1. LaBeB₃O₇ (No. 7): PBEsol electronic permittivity 3.77, lowest optical vibration at Γ 81 cm⁻¹, highest vibration at Γ, with the longitudinal shift 1204 cm⁻¹, mean frequency of the polar vibrations 139 cm⁻¹
2. In₇N (indium nitride) (No. 115): r2SCAN+rVV10 volume 23.2 Å³ per atom